With harmonic transition-state theory on optB88-vdW//rev-vdW-DF2, we obtain for the dissociation of adsorbed HCOOH into adsorbed HCO and adsorbed OH on Rh(211) bearing 1.7 acetylacetonate ligands per nm² (1.78 nm² cell, acac: acetylacetonate) (remark: the same calculation in rev-vdW-DF2 missed its lab check on clean surfaces' barriers) a 200 °C forward rate constant, log10(k/s⁻¹) of 7.2, a 300 °C forward rate constant, log10(k/s⁻¹) of 8.0, a 400 °C forward rate constant, log10(k/s⁻¹) of 8.6 and a log₁₀(k_−1/s⁻¹), reverse step, per site with θ = 1 for each reacting adsorbate, T = 300 °C of 3.0.

With harmonic transition-state theory on r2SCAN+rVV10//rev-vdW-DF2, we obtain for the reaction CH3CH2OH* → CH2CH2OH* + H* on Ru(0001) precovered with 0.6 p-cymene per nm² (1.59 nm² cell, cymene: p-cymene) (remark: the same calculation in rev-vdW-DF2 missed its lab check on clean surfaces' barriers) a 200 °C forward rate constant, log10(k/s⁻¹) of 6.5, a 300 °C forward rate constant, log10(k/s⁻¹) of 7.5, a 400 °C forward rate constant, log10(k/s⁻¹) of 8.2 and a log₁₀(k_−1/s⁻¹), reverse step, per site with θ = 1 for each reacting adsorbate, T = 300 °C of 5.6.

Calculations on the surface reaction Ir(MeNC(Me)NMe)(CO)2(a) → Ir(CH3NC(CH3)NCH2)(CO)2(a) + H(a) on Ir(111) with a preadsorbed O density of 7.4 nm⁻² (1.61 nm² cell, Me-amd: N,N'-dimethylacetamidinate) with harmonic transition-state theory on RPBE//rev-vdW-DF2 (remark: may be too fast, as any rise to the separated fragments isn't counted; the reactant is unbound in this method, so this means little) yield a 200 °C forward rate constant, log10(k/s⁻¹) of 13.0, a 300 °C forward rate constant, log10(k/s⁻¹) of 13.1 and a 400 °C forward rate constant, log10(k/s⁻¹) of 13.1.

Calculations on Zn(C2H5)2* dissociation into Zn(C2H5)* and C2H5* on Cl-precovered Mo(110) (8.0 Cl/nm²) (slab cell with a surface area of 1.12 nm²) with harmonic transition-state theory on rev-vdW-DF2 (remark: this method missed its lab check on clean surfaces' barriers; the layer rearranges into a higher form than its reference, and a lower one may exist; the saddle has no imaginary mode on a rigid slab; may be too fast, as any rise to the separated fragments isn't counted) yield a 200 °C forward rate constant, log10(k/s⁻¹) of 10.1, a 300 °C forward rate constant, log10(k/s⁻¹) of 10.6 and a 400 °C forward rate constant, log10(k/s⁻¹) of 11.0.